When surface decomposition of MoOCl4* to MoCl4* + O* on the Si termination of tetragonal-phase MoSi2(112) is calculated with optB88-vdW//rev-vdW-DF2 (remark: this method puts whole depositions too far uphill; the surface itself rearranges), the ΔEr (each adsorbed species calculated separately) is -0.38 eV. We ran optB88-vdW//r2SCAN+rVV10 on the reaction MoOF4 → MoOF3* + F* on clean C54-TiSi2(001) surface (1.57 nm² cell) (remark: not checked against measurements; its electronic state is in doubt; other bonds change too; the slab has a lower form) and found that its reaction energy before product desorption, relative to the separated reactants is -5.36 eV.